F/H-terminated GaN(101̄0) (one F per surface Ga, one H per surface N), etch step *GaF + HCl(g) → *GaF-Cl + H (on 1 N) (HCl splitting its H-Cl bond), 0.99 nm² cell by HSE06-D3(BJ)//r²SCAN+rVV10 (remark: not checked against measurements) -> activation energy from the adsorbed state 2.62 eV, barrier height relative to the separated reactants 2.16 eV, Ea (reverse) 1.74 eV
amorphous indium-zinc oxide (1:5 In:Zn), O atom (neighbours Zn at 1.94 Å (which has 4 O), Zn at 1.95 Å (4 O), In at 2.11 Å (5 O); 3.9 Å from the defect) at an O vacancy (charge 0; the missing O was bonded to 1 In and 3 Zn; nearest metals Zn at 1.6 Å, Zn at 2.1 Å, Zn at 2.3 Å, In at 2.6 Å and Zn at 3.3 Å) by LAK on r²SCAN geometries (remark: such values missed their lab check; a learned potential made the glass) -> ¹⁷O quadrupolar coupling constant C_Q -3.55 MHz, electric field gradient asymmetry parameter 0.69
Si3Ge (P-4m2) with Bi on 1.04% of the Si sites (3.8×10²⁰ cm⁻³), ordered alloy, periodic array of neutral dopants, site beside 2 Si and 2 Ge, at the undoped r2SCAN lattice, site symmetry mm2, no spin-orbit coupling by LAK on r²SCAN geometries (remark: the same calculation in HSE06 missed its lab check; another form is close in energy, and other methods may prefer it) -> cc component of the optical mass tensor for undoped host bands rigidly filled to the same electron density 0.368 m0, in-plane (⊥ c) electron optical mass for the rigid-band host at equal carrier concentration 0.487 m0
monoclinic zirconium(IV) oxide, nearest-neighbor Ge_Zr–Nb_Zr pair, charge -2, spin 1/2, about C1 symmetry, nucleus: Ge with 3 O at 1.95 to 2.02 Å, part of the defect, 3.09 Å from the atom with the most spin by r²SCAN on HSE06 geometries -> e²qQ/h of ⁷³Ge 49.8 MHz, spin density integrated over the atom's Voronoi cell 0.000 electrons
C₂H₂ on Co/Si-terminated CoSi₂(110) by detailed balance with unit sticking on rev-vdW-DF2 (remark: this method missed its lab check on binding energies) -> log10(k_des/s⁻¹) at 200 °C -10.1, log10(k_des/s⁻¹) at 300 °C -5.3, log10(k_des/s⁻¹) at 400 °C -2.0
zinc-blende ZnS(110), with one H2S for each top Zn, a third of them split into SH and H, surface S atom (bonded to 2 H; accepting an H bond from S, donating an H bond to S; 2.2 Å above the adsorbate-free surface's top heavy atom) beside reacted HBr (split into Br (on Zn) and H (on S)), coverage 0.82 per nm² by r²SCAN+rVV10 (remark: the surface is metastable, as it has a lower form; other products may be lower) -> d_S-H 1.35 Å, hydrogen-bond distance to the H of the donor S–H group 2.37 Å, donated H-bond length (H···S) 2.58 Å
gas-phase reaction WH2Cp2 + TiCl₄ → WHCp2Cl + TiHCl₃ by PBE0-D3(BJ)//ωB97X-D3(BJ) (remark: not checked against measurements) -> 298 K reaction enthalpy 109.8 kJ mol⁻¹
zinc blende indium monophosphide (F4̄3m, cubic), Pt_In defect, net spin 3 μB at charge 0 and 2 μB at charge -1 by DD-r²SCAN (remark: the spin is unsure; such barriers missed their lab check, and real ones can be far lower) -> nonradiative electron capture barrier in the Marcus approximation, charge state 0 before capture 0.22 eV, ΔEb for h⁺ capture (Marcus), initial charge state -1 0.58 eV
amorphous gallium-zinc oxide (2:1 Ga:Zn), Ga atom (neighbours O at 1.86, 1.86 and 1.92 Å; nearest metal Zn at 2.69 Å; 3.05 Å from the defect) with the most spin in its sphere at an O vacancy holding one H (charge 0; as H on metal; the missing O was bonded to 3 Ga; nearest metals Ga at 2.2 Å, Ga at 2.3 Å, Ga at 2.4 Å, Ga at 2.7 Å and Zn at 3.0 Å) by r2SCAN (remark: a learned potential made the glass; this form is never the stable one in HSE06) -> atomic s spin population ρs in the PAW sphere 0.148 electrons, p-orbital spin population in the atom's PAW sphere 0.114 electrons, local d spin magnetization in the PAW sphere 0.002 electrons
cubic ordered Mg₀.₂₅Zn₀.₇₅Se (P4̄3m, cubic), K_Mg defect, an ordered alloy, with the pure elements as reservoirs by r²SCAN with HSE06 band edges (remark: not converged with the cell's size; not checked against measurements) -> midgap formation energy 2.51 eV, thermodynamically stable charge state at EF = E_VBM + Eg/2 -1 e
H₂O* → OH* + H* on Mo(110) precovered with 4.5 N(CH₃)₂/nm², 1.12 nm² cell by rev-vdW-DF2 (remark: this method missed its lab check on clean surfaces' barriers; the layer rearranges into a higher form than its reference, and a lower one may exist) -> activation energy (Ea) relative to the adsorbed reactant state 0.38 eV, activation barrier for the back reaction starting from separately adsorbed products 1.87 eV
hexagonal dipalladium silicide (Pd₂Si) (P6̄2m, hexagonal), Nb impurity, rich limits set by the pure elements or spontaneous vacancies, ignoring other compounds by RPBE on r²SCAN geometries (remark: the same calculation in r2SCAN missed its lab check) -> activation energy for Pd-vacancy-mediated diffusion at equilibrium under Pd-rich conditions, referenced to the most stable site 3.94 eV, equilibrium activation energy for diffusion by the Pd vacancy mechanism, relative to its most stable site (Si-rich limit) 2.01 eV